Computed values

* gaseous In(dmae), name: (2-dimethylaminoethoxo)indium: ωB97M-V without VV10//ωB97X-D3(BJ) (remark: not checked against measurements) electronic contribution to the mean static polarizability 16.2 Å^3
* Si(SiH3)2 + H⁻ channel of DEA to gaseous SiH(SiH3)2: ωB97M-V//ωB97X-D3(BJ) (remark: not checked against measurements) thermodynamic energy threshold E_thr at 0 K 2.19 eV
* gaseous NbFCl3⁻, triplet, anion of: trichlorofluoroniobium: ωB97M-V//ωB97X-D3(BJ) (remark: the singlet is spin-contaminated, so the true gap is probably about twice this) triplet-to-singlet electronic energy change 0.32 eV
* PH3 adsorbed on OH-terminated 4H-SiC(0001), with one OH on each top Si atom, undissociated, 1.02 molecules/nm²: rev-vdW-DF2//r2SCAN+rVV10 (remark: not checked against measurements; an idealized termination) binding energy to the surface (negative if bound) -0.18 eV
* corundum (alumina), Cl(O)–O(i), lowest-energy configuration for each charge state: DFT (r2SCAN) (remark: not checked against measurements) Ω_rel for q = -1 with E_F at the valence-band maximum 21.9 Å^3, relaxation volume for q = -1, E_F at the CBM 13.9 Å^3, strain derivative of the defect formation energy, dE_f/dε, for biaxial tension in the (001) plane, q = -1, E_F at the VBM -679 meV/%, lowest slope of formation energy vs. tensile strain among defect orientations, uniaxial stress along [100], charge -1, Fermi level at the valence band maximum -245 meV/%, maximum strain derivative of the defect formation energy over orientations, uniaxial tension along [100], charge state -1, Fermi level at the VBM -233 meV/%
* gas-phase reaction PBr → P + Br: ωB97M(2)//PBE0-D3(BJ) bond dissociation enthalpy, ΔH_298 260.4 kJ mol⁻¹
* the gas-phase dissociation RuF2⁻ → RuF + F⁻: ωB97M-V//ωB97X-D3(BJ) (remark: not checked against measurements) dissociation energy at 0 K 3.72 eV
* bare Ru(0001), tetrakis(dimethylamido)hafnium adsorbed on a full inhibitor layer of bis(dimethylamino)dimethylsilane (bound by SiMe2(NMe2)2 → SiC6H17N2* + ½ H2; 1.9 per nm²), 1.57 nm² cell, gas at 10 Pa: transition-state theory on optB88-vdW//r2SCAN+rVV10 (remark: not checked against measurements; with estimated vibrations) log10(equilibrium coverage) of the molecularly adsorbed species at 250 °C, as a fraction of sites and with reactions neglected -7.6
* (2×1) Si(001) with H termination everywhere else, band of the rock of SiH3 bonded to Ge (4 modes per cell) at the reacting site after the step Si2H6(g) → SiH3* + SiH3* (at the two atoms of one dimer (bare Ge and bare Ge)), supercell cross-section 2.4 nm²: DFT (PBEsol) (remark: not checked against measurements; the product may have lower forms) IR band intensity per simulation cell (electric field along the surface normal) 0.5 km/mol
* freestanding (010) film of orthorhombic TiO2 (brookite, space group Pbca) with a thickness of 5 cation layers, Miller indices referred to a 9.2 × 5.4 × 5.1 Å cell, clean surface: r2SCAN on r2SCAN+rVV10 geometries (remark: not checked against measurements; these methods wrongly put other TiO2 phases below rutile) energy relative to bulk rutile (P42/mnm) 281.5 meV per cation, energy of the parent bulk crystal relative to bulk rutile (P42/mnm) -28.7 meV per cation
* OH-covered m-ZrO2(-111) with 4.5 nm⁻² bridge-bonded OH, after one-for-one Br-for-OH exchange of 4.5 OH nm⁻², reaction OH(surface) + 1/2 Br2(g) → Br(surface) + 1/2 O2(g) + 1/2 H2(g), 1.33 nm^2 surface supercell: rev-vdW-DF2//r2SCAN+rVV10 (remark: not checked against measurements) average ΔE of reaction over the coverage range from zero to the present coverage 1.66 eV
* amorphous In-Ga-Zn oxide (In:Ga:Zn = 1:3:6), Zn atom (bonded to 4 O; to 5 O without the defect; 3.89 Å from the defect) at an O vacancy holding one H (charge -1; as H on metal; the missing O was bonded to 1 Ga and 3 Zn; nearest metals Ga at 1.8 Å, Zn at 1.9 Å, Zn at 2.2 Å, Zn at 2.6 Å and Zn at 3.3 Å): LAK on r2SCAN geometries (remark: such values missed their lab check; a learned potential made the glass; metals trap two of the electrons, and in HSE06 such forms are almost never as stable as charge +1) C_Q(⁶⁷Zn) -17.2 MHz
* BNi4Y (space group P6/mmm), (11-20) surface orientation, in-plane transport direction orthogonal to [0001], no grain boundaries, purely diffuse surface scattering: r2SCAN + a Boltzmann size-effect model (remark: not checked against measurements; its bulk resistivity comes from a calculation that missed its lab check) line resistivity at 295 K (5 nm CD, aspect ratio 1) 78.4 micro-ohm cm, line resistivity at 295 K (10 nm CD, aspect ratio 1) 52.9 micro-ohm cm, line resistivity at 295 K (20 nm CD, aspect ratio 1) 40.1 micro-ohm cm
* β-Ga2O3 (space group C2/m), Al on Ga's site next to interstitial H, charge +1, on the Ga site with 6 O at 1.94 to 2.08 Å, atom: O with 1 H at 0.98 Å and 3 Ga at 1.94 to 2.14 Å, 1.0 Å from the defect: PBEsol ΔSCF on r2SCAN geometries (remark: such values missed their lab check) O 1s core-level shift relative to the same site in the perfect crystal 2.45 eV, O 1s BE shift referenced to the mean over O sites in the pristine host 2.23 eV
* MnOBr2 → MnOBr + Br (gas phase): ωB97M-V//ωB97X-D3(BJ) (remark: not checked against measurements; spin-contaminated) BDE(0 K) 2.02 eV
* gaseous SnCl3(NC4H8), name: trichloro(pyrrolidino)tin: B2GP-PLYP-D3(BJ)//ωB97X-D3(BJ) (remark: not checked against measurements; the ion is at best metastable) adiabatic ionization energy 8.02 eV
* H interstitial in 2:1:1 (In:Ga:Zn) amorphous In-Ga-Zn oxide, 171-atom cell, configuration 7, Fermi energy at the conduction band edge, ½H2 reference: hybrid DFT (HSE06) (remark: a learned potential made the glass; not checked against measurements; includes a lasting rearrangement of the glass) defect formation energy at the lowest-energy site (q = -1, OH beside two trapped electrons) -0.17 eV
* O3 adsorbate on a clean amorphous InGaZnO4 substrate, undissociated, 0.86 molecules/nm²: r2SCAN+rVV10 (remark: the gap nearly closes, so it's sensitive to the cell and method; one small patch, and a learned potential made the glass) shortest O(adsorbate)-Zn(surface) bond length 2.03 Å, largest change in oxygen-oxygen bond length on adsorption 0.058 Å
* aniline adsorbed on hydroxylated wurtzite ZnO(0001), with 5.6 bridging OH per nm², undissociated, 0.92 molecules/nm²: ωB97M-V//r2SCAN+rVV10 (remark: not checked against measurements; the slab has an unscreened polarization field; a bond of the surface opens) binding energy to the surface (negative if bound) -1.67 eV
* bixbyite In2O3 (space group Ia-3), Se on O's site, neutral: PBEsol (partly with r2SCAN force constants) + T-matrix (remark: not checked against measurements) frequency of resonant phonon scattering 1.9 THz
* Rh(cyclo[CCHCHCHCH]) adsorbed on Al/Rh-terminated RhAl(110): rev-vdW-DF2 shortest adsorbate-to-substrate Rh–Al bond distance 2.37 Å, shortest bond from adsorbate Rh to surface Rh 2.75 Å, shortest adsorbate-to-substrate C–Rh bond distance 2.12 Å, longest Rh-C bond length in the adsorbate 2.28 Å, longest C-C bond length in the adsorbate 1.48 Å
* ZrP2 (space group Pnma), r2SCAN structure, axes b < a < c: hybrid DFT (HSE06) a-axis ρ₀λ figure of merit in the constant-mean-free-path approximation 39.3 ×10⁻¹⁶ Ω m², (ρ₀λ)_b, constant mean free path 54.4 ×10⁻¹⁶ Ω m², (ρ₀λ)_c, constant mean free path 107 ×10⁻¹⁶ Ω m², product of bulk resistivity and electron mean free path ρ_0λ (constant λ, conductivity averaged over directions) 56.5 ×10⁻¹⁶ Ω m²
* amorphous In-Ga-Zn-O (In:Ga:Zn = 1:4:1), O atom (neighbours Ga at 1.84 Å (which has 3 O), Ga at 1.84 Å (4 O), Ga at 2.06 Å (5 O); 2.89 Å from the defect) at an O vacancy (charge +1; the missing O was bonded to 1 In and 2 Ga; nearest metals Ga at 1.5 Å, Ga at 1.8 Å, In at 2.2 Å, Ga at 3.4 Å and In at 3.4 Å): HSE06 on r2SCAN geometries (remark: a learned potential made the glass; this form is never the stable one in HSE06) atomic s spin population ρ_s in the PAW sphere 0.006 electrons, atomic p spin population (PAW sphere) 0.045 electrons
* [Cu(C2HO4)(H2O)2] species in an aqueous medium, roughly seesaw, singlet, ligand bound by 2 carboxyl O, protonated at carboxyl O; ligand, in any protonation state: oxalate: B3LYP-D4/C-PCM with no outer waters shortest Cu–O(carboxyl) bond length 1.975 Å, length of the longest copper–carboxyl oxygen bond 2.501 Å, shortest copper–water bond length 2.003 Å, longest Cu–O(aqua) distance 2.282 Å
* Al-terminated γ-TiAl(110) with one Al atom replaced by C at a depth of 5.5 Å, hkl relative to the 4-atom cell axes, relaxed C position is off-site: rev-vdW-DF2 (remark: this method missed its lab check on pure metals) substitutional defect formation energy (μ_C from gaseous CH4 minus 2 H2, μ_Al from bulk solid Al) 3.05 eV
* an intermediate of the gas-phase ligand exchange TiBr4 + Al(CH3)3 → Ti(CH3)Br3 + Al(CH3)2Br, singlet, with both the old and the new bonds: ωB97X-D3(BJ) relative entropy at 298 K and 1 bar (vs. separated reactants) -186.5 J/(mol K), Ti–Al distance for the extra bond between the two reactants 2.64 Å, order of the additional titanium-aluminum bond between the two reacting species from Mayer analysis 0.25, Ti–C distance for the extra bond between the two reactants 2.46 Å, order of the additional titanium-carbon bond between the two reacting species from Mayer analysis 0.49, Hirshfeld charge of the first reactant fragment -0.12 e
* gaseous SbMe, name: methylantimony: ωB97M-V//ωB97X-D3(BJ) weight of Sb-centered 5p orbitals in the vertical-ionization hole orbital 96 %, root-mean-square (RMS) radius of the orbital from which the electron is removed in vertical ionization 1.7 Å
* reaction Mo(CH2CHCH2)Cp(CO)* → MoCp(CO)* + CH2CHCH2* on Mo(110): RPBE//rev-vdW-DF2 (remark: this method puts whole depositions too far uphill; close to its periodic image, so may depend on the cell's size) reaction energy with each species adsorbed separately -0.10 eV
* GaAs (111)B (clean, 2x2 reconstruction), reaction In(CH3)3(g) → In(CH3)2* + CH3* (dissociative adsorption) at two atoms of one trimer (bare As and bare As), periodic surface cell, 1.66 nm²: HSE06-D3(BJ)//r2SCAN+rVV10 (remark: r2SCAN+rVV10 missed its lab check on barriers) forward reaction barrier from the adsorbed state 1.26 eV, apparent barrier referenced to separated reactants 0.50 eV, energetic span of the reaction path (largest rise from any state to a later one) 1.26 eV
* a-HfO2 with a surface OH coverage of 6.7 per nm², reaction Hf(NMe2)4 → HfC8H24N4(H)* (in which the surface's O-H bond parts, with what it took from the surface in brackets; Hf(NMe2)4 = tetrakis(dimethylamido)hafnium) at a full inhibitor layer of aniline (bound by aniline + OH* → C6H6N* + H2O; 4.2 per nm²), surface cell area 1.19 nm², p = 10 Pa: transition-state theory on optB88-vdW//r2SCAN+rVV10 (remark: not checked against measurements; one patch of a glass that a learned potential made; with estimated vibrations) k_B T² d ln k/dT for the reaction from the adsorbed state at 250 °C 1.46 eV, log10(k/s⁻¹) from the adsorbed state at 250 °C -5.0, log10 of the site-normalized forward reaction rate in s⁻¹ at 250 °C, treating the reaction as irreversible -11.7
* Si_Sc at the Al3Sc(111)/α-quartz SiO2(0001) coincidence interface with O-terminated SiO2, substituting at the Sc site of greatest compression, areal density one solute per 0.87 nm², 3:4 cell matching, rotation angle 30°, SiO2 in-plane strains of 1.7% and 1.7%: DFT (r2SCAN) (remark: not checked against measurements; an idealized interface, with no sites tried inside the SiO2; the partner has distorted; a lower structure may exist; the solute relaxes over 1 Å off that site) segregation energy relative to a substitutional site in bulk Al3Sc (negative = favorable segregation) -2.01 eV
* Pt(111)/a-ZrO2/Pt(111) stack, interface ID: 1: DFT (PBEsol) (remark: one small model of the interface; the same calculation in HSE06 failed its lab check on electron barriers) Φ_B,p at the metal/oxide interface 1.37 eV